Relaxed structures from a DFT study of interstitial Ag in GaAl7N8 (Cm)

They can include metastable forms and reference structures, such as a clean host or a free molecule. Learned potentials proposed many of the starting structures, and made any amorphous part.

A periodic cell (AgAl56Ga8N64, charge +3, atomic moments summing to 1.6 μB), relaxed in r2SCAN:
129
Lattice="-10.0192 -6.2314 0.0014 10.0192 -6.2314 -0.0014 -0.0004 -6.2314 10.7936" pbc="T T T"
N -1.931 -9.347 0.006
Al -0.014 -9.347 0.008
N 3.015 -9.347 0.006
N -1.982 -6.237 0.006
N 8.037 -6.225 0.005
Al -2.523 -10.885 0.912
N 0.591 -10.88 0.936
Al 2.487 -10.893 0.921
N -4.448 -7.76 0.928
Al -2.523 -7.809 0.912
N 0.59 -7.813 0.936
Al 2.487 -7.8 0.921
N 5.487 -7.726 0.949
Al 7.312 -7.671 0.899
Al -2.707 -4.791 0.899
N -4.532 -4.736 0.95
N 5.571 -4.701 0.926
Al -7.369 -7.703 0.989
Al 2.651 -4.758 0.988
N 0.698 -4.677 0.962
N 0.697 -1.553 0.962
Ag -0.831 -3.115 1.321
Al -4.98 -10.909 2.741
N -1.914 -10.902 2.701
Al -0.011 -10.882 2.715
N 3.079 -10.901 2.719
Al 4.957 -10.905 2.737
Al -4.98 -7.785 2.742
N -1.914 -7.792 2.701
Al -0.01 -7.812 2.715
N 3.079 -7.793 2.719
Al 4.957 -7.789 2.737
N 8.137 -7.801 2.678
N -1.883 -4.662 2.679
Al 0.104 -13.927 2.842
N -6.886 -7.775 2.76
Al 0.104 -4.767 2.842
N 3.134 -4.687 2.758
Al -2.492 -12.435 3.62
Al 2.518 -12.433 3.639
Al -7.456 -9.347 3.649
N -4.412 -9.347 3.619
Al -2.51 -9.347 3.613
N 0.604 -9.347 3.577
Al 2.492 -9.347 3.62
N 5.588 -9.347 3.6
Al 7.462 -9.347 3.646
Al -2.492 -6.26 3.62
Al 2.518 -6.261 3.639
N -4.375 -6.214 3.57
N 5.644 -6.249 3.568
N 0.653 -3.115 3.589
N 0.617 -12.4 3.656
N 0.618 -6.293 3.655
Ga 0.001 -15.578 5.445
Ga -5.002 -12.461 5.417
N -1.893 -12.465 5.4
N 3.069 -12.469 5.413
Ga 5.017 -12.463 5.416
Al 0.006 -12.444 5.446
N -6.904 -9.347 5.433
Al -4.997 -9.346 5.425
N -1.955 -9.347 5.405
Ga -0.003 -9.347 5.417
N 3.106 -9.347 5.409
Al 5.009 -9.347 5.413
N 8.075 -9.347 5.4
N -1.893 -6.228 5.399
Al 0.007 -6.25 5.445
N 3.069 -6.224 5.413
Al -2.494 -14.016 6.309
N 0.613 -13.982 6.336
Al 2.508 -14.023 6.32
Al -7.511 -10.902 6.322
N -4.389 -10.875 6.335
Al -2.5 -10.907 6.305
N 0.624 -10.93 6.339
Al 2.513 -10.912 6.292
N 5.642 -10.87 6.313
Al 7.525 -10.909 6.307
N -4.389 -7.817 6.334
Al -2.5 -7.786 6.304
N 0.625 -7.763 6.339
Al 2.514 -7.781 6.292
N 5.642 -7.823 6.313
N 0.613 -4.711 6.335
Al -0.007 -17.136 8.112
Al -4.973 -13.997 8.081
N -1.909 -14.015 8.105
Al -0.007 -14.02 8.112
N 3.092 -14.024 8.112
Al 4.982 -14.013 8.094
N -6.927 -10.902 8.113
Al -5.037 -10.913 8.096
N -1.89 -10.901 8.103
Al 0.003 -10.906 8.1
N 3.156 -10.944 8.071
Al 5.046 -10.928 8.08
N 8.111 -10.911 8.104
N -1.89 -7.793 8.103
Al 0.003 -7.787 8.099
N 3.156 -7.75 8.071
Al 2.643 -9.347 8.805
N -4.446 -9.347 8.944
Al -2.559 -9.347 8.907
N 0.71 -9.347 8.907
Al -2.495 -15.579 8.992
N 0.571 -15.578 9.008
Al 2.475 -15.578 8.996
Al -7.516 -12.457 8.987
N -4.417 -12.452 9.005
Al -2.517 -12.457 8.983
N 0.61 -12.452 8.975
Al 2.504 -12.468 8.985
N 5.603 -12.474 9.003
Al 7.502 -12.468 8.981
N 5.603 -9.347 8.956
N 0.61 -6.242 8.975
Al 1.012 -9.347 10.668
Ga -4.988 -15.578 10.782
Ga 4.959 -15.578 10.788
Al -5.048 -12.472 10.774
Ga -0.032 -12.484 10.787
N 3.08 -12.475 10.791
Al 4.971 -12.452 10.772
N -6.939 -12.449 10.792
Ga 9.987 -12.441 10.785
N -2.442 -9.347 10.77
N 2.927 -9.347 10.778

A periodic cell (AgAl56Ga8N64, charge -1), relaxed in r2SCAN:
129
Lattice="-10.0192 -6.2314 0.0014 10.0192 -6.2314 -0.0014 -0.0004 -6.2314 10.7936" pbc="T T T"
N 3.049 -9.352 0.006
Ga 5.001 -9.352 0.008
Ga -4.998 -9.345 0.014
N -1.891 -9.345 0.014
N -6.908 -6.235 0.002
Al -5.009 -6.235 0.009
N -1.95 -6.23 0.012
N 3.116 -6.222 0.003
Al 5.015 -6.224 0.01
N 8.046 -6.226 0.022
N -1.896 -3.121 0.013
Al 0.016 -3.099 0.033
N 3.081 -3.112 0.029
N 0.623 -7.784 0.847
Al -2.496 -10.899 0.915
N 0.614 -10.908 0.879
Al 2.499 -10.923 0.9
Al -7.507 -7.78 0.915
N -4.387 -7.751 0.933
Al -2.5 -7.792 0.91
Al 2.51 -7.778 0.894
N 5.635 -7.76 0.912
Al 7.523 -7.794 0.904
N -4.38 -4.71 0.92
Al -2.493 -4.671 0.912
Al 2.512 -4.672 0.908
N 5.634 -4.704 0.928
N 0.62 -4.628 0.934
N 0.621 -1.582 0.948
Al 0.007 -7.769 2.593
Al 0.009 -14.011 2.707
N 3.18 -10.958 2.67
N -1.888 -10.911 2.698
Al 0.008 -10.931 2.655
N -6.903 -7.774 2.707
Al -5.007 -7.782 2.707
N -1.886 -7.803 2.698
N 3.169 -7.755 2.668
Al 5.047 -7.775 2.689
N 8.128 -7.802 2.7
Al -4.96 -4.698 2.699
N -1.89 -4.673 2.708
N 3.118 -4.662 2.694
Al 5.009 -4.672 2.695
Al 0.011 -4.64 2.699
N 0.783 -9.376 3.137
Al 2.636 -9.374 3.487
N 5.667 -6.223 3.545
Al -2.469 -12.467 3.593
N 0.595 -12.46 3.603
Al 2.502 -12.457 3.599
Al -2.526 -9.368 3.576
Al 7.513 -9.352 3.593
Al -7.48 -9.336 3.607
N -4.438 -9.346 3.572
N 5.612 -9.347 3.59
N -4.35 -6.242 3.575
Al -2.456 -6.246 3.614
N 0.607 -6.182 3.569
Al 2.52 -6.22 3.576
N 0.637 -3.093 3.558
Ag 0.766 -8.45 4.906
N 3.124 -6.18 5.348
Ga -0.008 -15.518 5.386
N -1.926 -12.493 5.405
Al -0.005 -12.466 5.404
Ga 5.003 -12.453 5.4
N 3.059 -12.445 5.395
N -2.262 -9.449 5.393
Al 5.042 -9.352 5.399
N 8.055 -9.354 5.391
N -6.895 -9.327 5.404
Al -4.971 -9.346 5.4
N 3.149 -9.334 5.39
N -1.883 -6.241 5.423
Ga 5.025 -6.242 5.365
Al 0.026 -6.085 5.435
Al -2.499 -14.042 6.313
N 0.618 -13.974 6.322
Al 2.514 -14.01 6.305
Al -2.658 -11.019 6.327
Al -7.507 -10.89 6.3
Al 2.493 -10.881 6.303
N 5.639 -10.872 6.328
Al 7.527 -10.913 6.318
N -4.427 -7.802 6.337
Al -2.533 -7.791 6.344
N 5.629 -7.823 6.33
N 0.618 -4.569 6.323
N 0.639 -11.078 6.394
N -4.493 -10.909 6.36
Ga -0.592 -9.537 6.362
Al 2.675 -7.685 6.383
N 0.902 -7.243 6.571
Al -4.954 -14.029 8.134
N -1.89 -14.018 8.106
Al 0.017 -14.018 8.1
N 3.106 -14.024 8.107
Al 5.008 -14.016 8.114
N -6.942 -10.918 8.115
Al -5.053 -10.921 8.135
N -1.927 -10.932 8.11
N 3.123 -10.887 8.102
Al 5.014 -10.894 8.103
N 8.129 -10.906 8.107
Al -0.037 -7.847 8.063
Al 0.018 -4.693 8.105
Al 0.041 -10.916 8.191
N 3.201 -7.802 8.167
N -1.993 -7.74 8.172
Al -2.462 -15.583 9.004
N 0.59 -15.58 8.995
Al 2.487 -15.581 8.995
Al -7.541 -12.489 8.999
N -4.404 -12.463 9.016
Al -2.512 -12.475 9.014
N 0.642 -12.481 8.985
Al 2.535 -12.454 8.994
N 5.576 -12.445 9.01
Al 7.479 -12.431 9.025
N -4.409 -9.359 8.966
N 5.668 -9.357 8.976
Al -2.51 -9.342 9.008
Al 2.526 -9.34 9.023
N 0.593 -6.249 8.996
N 0.653 -9.354 9.091
Al 0.021 -15.586 10.792
Ga 0.001 -12.436 10.787
Ga -0.021 -6.249 10.787

A periodic cell (AgAl56Ga8N64, charge +2, atomic moments summing to 0.7 μB), relaxed in r2SCAN:
129
Lattice="-10.0192 -6.2314 0.0014 10.0192 -6.2314 -0.0014 -0.0004 -6.2314 10.7936" pbc="T T T"
Ga -0.006 -12.455 0.003
N -1.924 -9.347 0.004
Al -0.007 -9.347 0.005
N 3.025 -9.347 -0.001
N -1.971 -6.233 0.008
Ga -0.006 -6.239 0.004
N 8.048 -6.23 0.007
Al -2.513 -10.888 0.912
N 0.598 -10.873 0.932
Al 2.495 -10.892 0.914
N -4.435 -7.76 0.924
Al -2.513 -7.806 0.912
N 0.598 -7.821 0.932
Al 2.495 -7.802 0.914
Al 7.315 -7.667 0.924
Al -2.704 -4.796 0.925
N 5.584 -4.702 0.922
Al -7.377 -7.681 0.983
N 5.485 -7.72 0.954
Al 2.643 -4.781 0.982
N -4.534 -4.743 0.955
N 0.744 -4.699 0.957
N 0.744 -1.532 0.957
Ag -0.88 -3.116 1.143
Al -4.977 -10.909 2.737
N -1.913 -10.902 2.703
Al -0.009 -10.89 2.711
N 3.076 -10.905 2.718
Al 4.958 -10.91 2.741
Al -4.977 -7.786 2.737
N -1.912 -7.793 2.703
Al -0.008 -7.804 2.711
N 3.076 -7.79 2.718
Al 4.958 -7.785 2.741
N 8.117 -7.781 2.696
N -1.902 -4.683 2.697
Al 0.067 -13.954 2.785
N -6.873 -7.776 2.753
Al 0.068 -4.74 2.786
N 3.146 -4.687 2.751
Al -2.493 -12.447 3.621
N 0.605 -12.424 3.637
Al 2.505 -12.445 3.628
Al -7.469 -9.347 3.629
N -4.406 -9.347 3.615
Al -2.506 -9.347 3.61
N 0.604 -9.347 3.575
Al 2.492 -9.347 3.616
N 5.587 -9.347 3.599
Al 7.478 -9.347 3.623
N 0.605 -6.269 3.638
N -4.38 -6.221 3.573
Al -2.493 -6.247 3.62
Al 2.505 -6.249 3.628
N 5.639 -6.242 3.572
N 0.644 -3.115 3.574
Ga -0.002 -15.578 5.422
Ga -5.008 -12.459 5.41
N -1.896 -12.46 5.406
Al 0.003 -12.45 5.43
N 3.061 -12.47 5.407
Ga 5.011 -12.465 5.408
N -6.908 -9.347 5.419
Al -5.001 -9.347 5.416
N -1.955 -9.347 5.406
Ga -0.004 -9.346 5.414
N 3.106 -9.347 5.407
Al 5.013 -9.347 5.407
N 8.07 -9.347 5.397
N -1.896 -6.234 5.407
Al 0.003 -6.243 5.43
N 3.062 -6.224 5.406
Al -2.492 -14.016 6.304
N 0.608 -13.985 6.329
Al 2.5 -14.025 6.31
Al -7.519 -10.9 6.311
N -4.391 -10.874 6.33
Al -2.5 -10.909 6.304
N 0.622 -10.934 6.333
Al 2.512 -10.913 6.288
N 5.641 -10.872 6.31
Al 7.527 -10.909 6.303
N -4.391 -7.819 6.329
Al -2.5 -7.785 6.304
N 0.623 -7.759 6.334
Al 2.512 -7.78 6.288
N 5.641 -7.821 6.31
N 0.609 -4.708 6.329
Al -0.005 -17.137 8.106
Al -4.968 -13.998 8.079
N -1.907 -14.014 8.104
Al -0.005 -14.02 8.106
N 3.088 -14.023 8.1
Al 4.976 -14.009 8.085
N -6.931 -10.903 8.101
Al -5.043 -10.916 8.087
N -1.888 -10.896 8.103
Al 0.01 -10.902 8.102
N 3.16 -10.944 8.066
Al 5.05 -10.928 8.078
N 8.112 -10.912 8.103
N -1.888 -7.798 8.103
Al 0.01 -7.792 8.102
N 3.16 -7.751 8.066
Al 2.65 -9.347 8.812
N -4.468 -9.347 8.925
Al -2.582 -9.347 8.897
N 0.723 -9.347 8.914
Al -2.492 -15.579 8.992
N 0.576 -15.579 9.002
Al 2.481 -15.579 8.991
Al -7.513 -12.456 8.985
N -4.408 -12.45 8.997
Al -2.508 -12.454 8.987
N 0.613 -12.454 8.969
Al 2.507 -12.47 8.983
N 5.611 -12.476 8.996
Al 7.511 -12.472 8.986
N 5.607 -9.347 8.954
N 0.613 -6.24 8.969
N -2.534 -9.347 10.747
Al 1.034 -9.347 10.693
Ga -4.991 -15.578 10.785
Ga 4.976 -15.579 10.788
Al -5.038 -12.471 10.77
N 3.103 -12.488 10.777
Al 4.981 -12.454 10.768
N -6.916 -12.438 10.779
N 2.951 -9.347 10.775

A periodic cell (AgAl56Ga8N64, atomic moments summing to 0.7 μB), relaxed in r2SCAN:
129
Lattice="-10.0192 -6.2314 0.0014 10.0192 -6.2314 -0.0014 -0.0004 -6.2314 10.7936" pbc="T T T"
N -1.907 -9.345 0.012
Al -0.001 -9.346 0.008
N 3.049 -9.344 0.002
Ga 4.999 -9.345 0.008
N -6.916 -6.228 0.009
Al -5.016 -6.227 0.007
N -1.964 -6.229 0.003
Ga -0.01 -6.225 0
N 3.11 -6.228 0.002
Al 5.007 -6.225 0
N 8.06 -6.226 0.002
Ga 10.014 -6.231 0
N -1.905 -3.117 0.01
Al 0.006 -3.116 0.004
Al -2.525 -10.898 0.9
N 0.61 -10.879 0.914
Al 2.502 -10.909 0.898
Al -7.501 -7.786 0.903
N -4.412 -7.754 0.922
Al -2.523 -7.789 0.902
N 0.6 -7.811 0.91
Al 2.491 -7.778 0.888
Al 7.523 -7.784 0.896
N 5.632 -7.747 0.909
N -4.4 -4.71 0.918
Al -2.508 -4.676 0.903
Al 2.519 -4.673 0.899
N 5.608 -4.695 0.911
N 0.631 -4.637 0.914
N 0.63 -1.591 0.912
Al -5.001 -10.887 2.696
N -1.936 -10.908 2.68
Al -0.064 -10.926 2.663
N 3.104 -10.896 2.694
Al 5.019 -10.891 2.7
Al -9.969 -7.766 2.686
N -6.914 -7.781 2.706
Al -5.007 -7.781 2.707
N -1.949 -7.775 2.688
Al -0.066 -7.768 2.665
N 3.079 -7.796 2.676
Al 5.056 -7.782 2.69
N 8.187 -7.754 2.67
N -1.832 -4.713 2.67
Al 0.044 -4.694 2.683
N 3.108 -4.67 2.701
Al 2.285 -9.401 3.502
N 5.827 -9.384 3.467
Al 7.675 -9.351 3.457
N 0.44 -9.349 3.454
N 5.661 -6.197 3.531
Al -2.482 -12.454 3.582
N 0.608 -12.445 3.592
Al 2.509 -12.447 3.599
Al -7.493 -9.343 3.602
N -4.419 -9.335 3.6
Al -2.496 -9.345 3.602
N -4.402 -6.216 3.565
Al -2.508 -6.226 3.587
N 0.591 -6.245 3.591
Al 2.486 -6.226 3.588
N 0.607 -3.115 3.565
Ag 4.031 -8.483 4.899
Ga -4.968 -12.466 5.4
Al 0 -12.464 5.38
N -1.874 -12.436 5.365
N 3.05 -12.45 5.409
Ga 5.015 -12.441 5.408
N -1.937 -9.352 5.395
Ga 0.102 -9.367 5.41
N 2.269 -9.399 5.414
Al 5.996 -9.37 5.441
N 7.976 -9.355 5.403
Ga -10.008 -9.346 5.402
N -6.922 -9.337 5.404
Al -5 -9.34 5.398
N -1.895 -6.256 5.37
Al -0.014 -6.223 5.38
N 2.986 -6.205 5.417
N 0.588 -13.997 6.321
Al 2.507 -14.018 6.303
Al 2.38 -10.95 6.344
Al -7.529 -10.88 6.313
N -4.393 -10.863 6.32
Al -2.482 -10.891 6.3
N -4.393 -7.818 6.319
Al -2.483 -7.811 6.3
N 0.573 -4.69 6.327
Al -2.316 -13.903 6.394
N 0.491 -11.031 6.396
Al 7.65 -11.032 6.386
N 5.773 -10.944 6.373
N 0.446 -7.682 6.391
Al 2.292 -7.748 6.397
N 5.87 -7.725 6.456
Al -4.999 -14.022 8.102
Al 0.062 -14.011 8.141
N 3.103 -14.017 8.096
Al 5.013 -14.014 8.093
Al -9.983 -10.909 8.138
N -6.918 -10.9 8.1
Al -5.011 -10.909 8.097
N -1.942 -10.911 8.123
Al -0.051 -10.921 8.139
N 3.119 -10.894 8.084
Al 5.02 -10.888 8.086
N -1.953 -7.784 8.128
Al -0.069 -7.778 8.149
N 3.104 -7.791 8.1
N -1.812 -14.009 8.172
N 8.17 -10.917 8.156
Al -2.472 -15.572 9.008
N 0.62 -15.581 9.012
Al 2.514 -15.576 8.998
Al -7.493 -12.464 9.007
N -4.434 -12.463 9.013
Al -2.532 -12.465 9.01
N 5.586 -12.451 8.998
Al 7.482 -12.463 9.014
N 0.648 -12.448 8.983
Al 2.536 -12.447 8.999
Al -2.525 -9.35 9.01
N -4.414 -9.346 8.962
N 0.574 -9.347 8.996
Al 2.484 -9.349 8.982
N 5.649 -9.344 8.958
N 0.633 -6.24 8.976
N 3.05 -9.344 10.781
Ga 5 -9.341 10.782

A periodic cell (AgAl56Ga8N64, charge +1), relaxed in r2SCAN with forces of up to 0.11 eV/Å left:
129
Lattice="-10.0192 -6.2314 0.0014 10.0192 -6.2314 -0.0014 -0.0004 -6.2314 10.7936" pbc="T T T"
Ga 0.004 -12.459 0.005
N -1.904 -9.343 0.013
Al 0.002 -9.344 0.011
N 3.053 -9.345 0.006
Ga 5.002 -9.349 0.001
N -6.907 -6.226 0.011
Al -5.008 -6.227 0.008
N -1.959 -6.232 0.003
Ga -0.004 -6.228 0.001
N 3.112 -6.232 0.006
N 8.07 -6.223 0.005
N -1.897 -3.117 0.011
Al 0.013 -3.116 0.005
Al -2.518 -10.896 0.901
N 0.612 -10.874 0.922
Al 2.504 -10.909 0.904
Al -7.499 -7.785 0.905
N -4.409 -7.754 0.924
Al -2.52 -7.79 0.904
N 0.606 -7.813 0.921
Al 2.495 -7.782 0.894
Al 7.54 -7.782 0.886
N 5.648 -7.748 0.891
N -4.394 -4.702 0.931
Al -2.501 -4.677 0.897
Al 2.519 -4.673 0.9
N 5.612 -4.699 0.916
N 0.63 -4.64 0.918
N 0.63 -1.59 0.917
Al 5.056 -7.765 2.632
Al -5.008 -10.887 2.697
N -1.94 -10.907 2.688
Al -0.06 -10.922 2.672
N 3.106 -10.892 2.705
Al 5.011 -10.895 2.707
Al -9.974 -7.767 2.689
N -6.916 -7.78 2.709
Al -5.01 -7.781 2.706
N -1.942 -7.776 2.691
Al -0.059 -7.772 2.675
N 3.105 -7.803 2.691
N 8.172 -7.755 2.674
N -1.853 -4.7 2.677
Al 0.036 -4.692 2.685
N 3.106 -4.672 2.704
Al 2.309 -9.395 3.523
N 0.464 -9.348 3.483
N 5.771 -9.349 3.535
Al 7.663 -9.341 3.461
Al -2.489 -12.452 3.586
N 0.601 -12.445 3.595
Al 2.504 -12.449 3.602
Al -7.499 -9.342 3.602
N -4.423 -9.339 3.604
Al -2.504 -9.342 3.602
N -4.4 -6.214 3.571
Al -2.507 -6.23 3.589
N 0.597 -6.244 3.594
Al 2.491 -6.227 3.587
N 5.634 -6.222 3.555
N 0.599 -3.116 3.567
Ag 4.146 -8.467 4.902
Al 0 -12.459 5.384
N 3.048 -12.454 5.411
Ga 5.005 -12.457 5.408
Ga -4.969 -12.378 5.415
N -1.888 -12.434 5.374
Ga -10 -9.352 5.405
Ga 0.074 -9.356 5.408
N 2.405 -9.38 5.418
N 7.976 -9.368 5.409
N -6.926 -9.344 5.406
Al -5.007 -9.326 5.4
N -1.941 -9.348 5.394
N -1.89 -6.269 5.371
Al -0.012 -6.232 5.379
N 3.028 -6.228 5.418
Al 6.065 -9.444 5.456
N 0.585 -13.996 6.32
Al 2.504 -14.021 6.309
Al -7.524 -10.889 6.317
Al -2.469 -10.878 6.31
Al 2.403 -10.945 6.342
N -4.378 -10.836 6.339
N -4.394 -7.816 6.324
Al -2.489 -7.815 6.305
N 0.581 -4.703 6.325
Al -2.357 -13.903 6.375
Al 7.668 -11.066 6.407
N 0.514 -11 6.375
N 5.771 -10.964 6.382
Al 2.307 -7.757 6.396
N 5.784 -7.769 6.366
N 0.466 -7.697 6.381
N -1.849 -14.007 8.145
Al 0.042 -14.013 8.132
N 3.106 -14.02 8.098
Al 5.013 -14.016 8.099
Al -9.974 -10.912 8.141
N -6.915 -10.902 8.102
Al -5.011 -10.9 8.111
N -1.927 -10.908 8.122
Al -0.034 -10.915 8.133
N 3.121 -10.898 8.089
Al 5.018 -10.899 8.099
N -1.944 -7.785 8.125
Al -0.059 -7.78 8.148
N 3.112 -7.794 8.095
Al 5.017 -7.795 8.096
N 8.177 -10.922 8.163
N 5.651 -9.345 8.948
Al -2.471 -15.576 9.011
N 0.613 -15.576 9.01
Al 2.511 -15.574 8.999
Al -7.487 -12.466 9.011
N -4.426 -12.466 8.999
Al -2.524 -12.457 9.012
N 0.641 -12.454 8.975
Al 2.533 -12.455 9
N 5.595 -12.455 9
Al 7.491 -12.468 9.021
Al 2.488 -9.35 8.986
N -4.404 -9.345 8.966
Al -2.514 -9.349 9.012
N 0.581 -9.346 8.997
N 0.641 -6.243 8.976
Al 5.009 -12.453 10.786
N 3.055 -9.345 10.784
Ga 5.005 -9.34 10.783

A periodic cell (AgAl28Ga4N32, charge +1), relaxed in r2SCAN with forces of up to 0.19 eV/Å left:
65
Lattice="-5.0094 -6.2314 -5.3961 5.0094 -6.2314 5.3961 -5.0098 -6.2314 5.3975" pbc="T T T"
Al -5.003 -7.809 -2.701
Al -2.301 -9.357 -1.913
N -4.238 -9.35 -1.913
N -4.425 -6.261 -1.788
Al -2.526 -6.227 -1.812
Al -2.481 -3.118 -1.816
Ag -5.925 -10.193 -0.523
N -6.931 -12.445 0.023
N -1.947 -9.33 0.011
Al -4.998 -6.253 0.004
N -1.933 -6.171 -0.041
N -1.899 -3.115 -0.019
Ga -0.029 -0.062 -0.029
Ga -3.967 -9.225 0.061
N -4.248 -10.977 0.949
Al -2.519 -4.651 0.868
N 0.636 -4.63 0.871
N 0.605 -1.609 0.911
Al -7.733 -10.956 0.99
Al -2.311 -10.994 0.958
N 0.417 -10.957 0.974
N -4.236 -7.655 0.986
Al -2.282 -7.66 0.983
N 0.459 -7.727 0.965
Al 0.059 -4.691 2.623
N -6.914 -13.971 2.66
Al -5.047 -13.977 2.65
N -1.913 -14.04 2.687
N -6.923 -10.91 2.68
Al -5.004 -10.898 2.676
Al -5.001 -7.789 2.688
N -1.919 -4.658 2.673
N -1.903 -10.914 2.771
Al -0.034 -10.924 2.772
N -1.876 -7.787 2.781
Al -0.003 -7.791 2.756
N -4.609 -15.578 3.496
Al -2.733 -15.531 3.484
N -4.386 -12.465 3.531
Al -2.499 -12.488 3.605
N 0.636 -9.357 3.557
N -4.427 -9.345 3.577
Al -2.529 -9.35 3.609
Al 2.499 -6.251 3.572
N -4.391 -6.231 3.559
Al -2.51 -6.228 3.606
N 0.604 -6.227 3.595
Ga -5.019 -12.41 5.345
Al -4.792 -15.569 5.403
N -2.706 -15.548 5.399
N -1.902 -12.501 5.4
Ga -0.01 -9.357 5.388
Al -5.01 -9.346 5.375
N -1.954 -9.35 5.399
Al 0.06 -6.27 5.407
N 3.055 -6.281 5.359
Al -2.626 -13.973 6.327
Al -2.492 -10.923 6.266
N 0.606 -10.941 6.289
Al -2.522 -7.794 6.284
N 0.624 -7.78 6.302
Al 2.511 -7.813 6.279
N -1.895 -10.966 8.05
Al -0.024 -10.955 8.047
N -1.898 -14.028 8.065

A periodic cell (AgAl56Ga8N64, charge +1), relaxed in r2SCAN with forces of up to 0.12 eV/Å left:
129
Lattice="-10.0192 -6.2314 0.0014 10.0192 -6.2314 -0.0014 -0.0004 -6.2314 10.7936" pbc="T T T"
N 3.049 -9.352 0.004
N -1.965 -9.327 0.022
Al 0.024 -9.343 0.012
Al 5.072 -6.312 0.019
N -6.907 -6.238 0.019
Al -4.998 -6.216 0.013
N 3.097 -6.242 0.024
Ga -5.005 -3.133 0.003
N -1.846 -3.113 0.004
Al 0.165 -3.106 0.013
N 2.365 -3.08 0.013
Ga -4.016 -9.223 0.074
N 0.594 -10.862 0.928
Al 2.507 -10.909 0.913
N 0.592 -7.825 0.933
Al 2.502 -7.804 0.921
N 5.656 -7.794 0.941
Al 7.568 -7.827 0.911
Al -7.603 -7.741 0.944
N -4.376 -4.701 0.93
Al -2.466 -4.633 0.908
Al -2.372 -11.01 0.976
N -4.266 -7.648 1
Al -2.351 -7.636 1.013
N 5.754 -4.758 0.964
N 0.477 -4.714 0.994
Al 2.316 -4.715 1.007
N 0.527 -1.509 0.987
Al -0.031 -14.01 2.74
Al -5.006 -10.904 2.709
N -1.854 -10.909 2.746
Al 0.041 -10.908 2.734
N 3.115 -10.915 2.702
N -6.899 -7.79 2.698
Al -5.008 -7.787 2.722
Al 0.048 -7.788 2.744
N 3.113 -7.785 2.705
Al 5.019 -7.792 2.71
N 8.098 -7.792 2.728
Al -4.997 -4.677 2.704
N -1.938 -4.671 2.733
N 3.111 -4.676 2.705
N -1.843 -7.781 2.768
Al -0.055 -4.682 2.757
Al -2.495 -12.468 3.621
N 0.608 -12.466 3.62
Al 2.506 -12.469 3.6
N 0.65 -9.35 3.578
Al 2.541 -9.352 3.605
Al -7.507 -9.344 3.6
N -4.403 -9.349 3.592
Al -2.496 -9.349 3.612
N 5.591 -9.347 3.607
Al 7.488 -9.343 3.612
N -4.387 -6.236 3.571
Al -2.499 -6.224 3.633
N 0.609 -6.225 3.621
Al 2.507 -6.231 3.611
N 5.63 -6.227 3.565
N 0.616 -3.116 3.564
Ga 0.006 -15.576 5.403
N -1.902 -12.462 5.407
Al 0.007 -12.465 5.403
N 3.06 -12.465 5.398
Al -5.004 -9.354 5.395
N -1.956 -9.352 5.405
N -6.907 -9.35 5.395
Ga -0.002 -9.349 5.406
N 3.113 -9.35 5.406
Al 5.015 -9.345 5.398
N 8.07 -9.345 5.406
Ga -5.015 -6.243 5.391
N -1.891 -6.239 5.411
Al 0.015 -6.232 5.406
N 3.062 -6.234 5.403
Ga 5.007 -6.237 5.402
Al -2.497 -14.011 6.298
N 0.632 -13.989 6.318
Al 2.522 -14.028 6.299
Al -7.496 -10.903 6.305
N -4.404 -10.876 6.322
Al -2.515 -10.911 6.304
N 0.611 -10.945 6.316
Al 2.498 -10.907 6.286
N 5.653 -10.881 6.286
Al 7.545 -10.918 6.286
N -4.402 -7.828 6.316
Al -2.513 -7.792 6.301
N 0.617 -7.754 6.316
Al 2.508 -7.79 6.296
N 5.629 -7.825 6.326
N 0.632 -4.704 6.317
Al 5.061 -10.936 8.023
N -1.856 -13.991 8.081
Al 0.036 -14.004 8.086
N 3.115 -14.036 8.1
N -6.906 -10.905 8.107
Al -5 -10.907 8.105
N -1.931 -10.927 8.089
Al -0.049 -10.924 8.07
N 3.11 -10.893 8.081
N 8.168 -10.944 8.077
Al -4.998 -7.817 8.096
N -1.93 -7.779 8.085
Al -0.052 -7.769 8.067
N 3.11 -7.803 8.095
Al 5.011 -7.798 8.1
Al 0.044 -4.696 8.088
Al -2.346 -15.585 8.876
N 0.451 -9.345 8.901
Al 2.297 -9.294 8.9
N 5.775 -9.35 8.892
N 0.572 -15.579 9.003
Al 2.501 -15.586 8.997
Al -7.485 -12.473 9.003
N -4.425 -12.482 9.005
Al -2.523 -12.463 8.985
N 0.636 -12.451 8.953
Al 2.521 -12.477 8.984
N 5.608 -12.477 8.987
Al 7.511 -12.475 8.98
N -4.371 -9.358 8.967
Al -2.454 -9.352 9.011
N 0.639 -6.249 8.955
Ag 4.099 -10.263 10.263
Ga -0.008 -12.469 10.772
N 8.076 -12.488 10.769
N -1.938 -12.426 10.768
Ga -0.001 -6.228 10.778
